Calculated properties

We ran non-spin-polarized r2SCAN+rVV10//rev-vdW-DF2 in VASP on the reaction Ti(N(CH3)2)2Cl2* → Ti(CH3NCH2)(N(CH3)2)Cl2* + H* on TiN(100) (remark: the same calculation in rev-vdW-DF2 missed its lab check; these minima needn't be the lowest) and found that its forward activation energy from the local minimum immediately preceding the transition state is 1.851 eV and its reverse barrier from the local minimum just after the transition state is 0.568 eV. We ran non-spin-polarized r2SCAN+rVV10//rev-vdW-DF2 on the reaction Al(N(CH3)2)2* → Al(N(CH3)2)* + N(CH3)2* on η2-CuAl(001) (remark: the same calculation in rev-vdW-DF2 missed its lab check; these minima needn't be the lowest) and found that its forward activation energy from the local minimum immediately preceding the transition state is 1.430 eV and its reverse barrier from the local minimum just after the transition state is 0.098 eV. We ran non-spin-polarized r2SCAN+rVV10//rev-vdW-DF2 on the reaction AlCpCl* → AlCl* + (Cp)* on D023-ZrAl3(110) (remark: the same calculation in rev-vdW-DF2 missed its lab check; these minima needn't be the lowest) and found that its forward activation energy from the local minimum immediately preceding the transition state is 0.324 eV and its reverse barrier from the local minimum just after the transition state is 0.100 eV. When OC(O)CHC(O)O* + O* → OC(O)CC(O)O* + OH* on Pt(111) is calculated with non-spin-polarized r2SCAN+rVV10//rev-vdW-DF2 (remark: the same calculation in rev-vdW-DF2 missed its lab check; these minima needn't be the lowest), the forward activation energy from the local minimum immediately preceding the transition state is 1.084 eV and the reverse barrier from the local minimum just after the transition state is 1.404 eV. We ran non-spin-polarized r2SCAN+rVV10//rev-vdW-DF2 on the reaction OH* → H* + O* on C54-TiSi2(131) (remark: the same calculation in rev-vdW-DF2 missed its lab check; these minima needn't be the lowest) and found that its forward activation energy from the local minimum immediately preceding the transition state is 0.699 eV and its reverse barrier from the local minimum just after the transition state is 1.277 eV. We ran non-spin-polarized r2SCAN+rVV10//rev-vdW-DF2 on the reaction Al(CH3)(Cp)* → Al(Cp)* + CH3* on Ni2Al3(10-11) (remark: the same calculation in rev-vdW-DF2 missed its lab check; these minima needn't be the lowest) and found that its forward activation energy from the local minimum immediately preceding the transition state is 0.217 eV and its reverse barrier from the local minimum just after the transition state is 0.056 eV.